When CsSc3Th2Se6 [#164] is calculated with r2SCAN, the bulk modulus is 70 GPa.
We ran r2SCAN on PtGeSb [#198] and found that its bulk modulus is 122 GPa.
We ran PBEsol on Ba2Sr3Sc4Rh2Si2O10 [#139] and found that its bulk modulus is 110 GPa.
When Pb2TiOF6 [#12] is calculated with r2SCAN, the bulk modulus is 41 GPa.
When HfZrO4 [P212121] is calculated with r2SCAN, the bulk modulus is 216 GPa.
When BeReON2H [#160] is calculated with r2SCAN+rVV10, the bulk modulus is 231 GPa.
When Ba4Ta7O15 [#123] is calculated with r2SCAN, the bulk modulus is 203 GPa.
We ran r2SCAN on Ba8Bi2O11 [P21/c] and found that its bulk modulus is 59 GPa.
When ZnRe3N6 [#193] is calculated with r2SCAN, the bulk modulus is 183 GPa.
When SnV2Br6 [#149] is calculated with r2SCAN+rVV10, the bulk modulus is 22 GPa.
When Fe6Sb3As [P63/m] is calculated with r2SCAN, the bulk modulus is 69 GPa.
We ran r2SCAN on Rb3BaIO6 [R-3c] and found that its bulk modulus is 33 GPa.
When PdHfTi2S6 [P312] is calculated with r2SCAN, the bulk modulus is 69 GPa.
We ran r2SCAN on Ca2BeZn3P4 [#164] and found that its bulk modulus is 77 GPa.
We ran r2SCAN+rVV10 on Ca4InBi [#26] and found that its bulk modulus is 29 GPa.
We ran r2SCAN on HfGaAlGe [#119] and found that its bulk modulus is 112 GPa.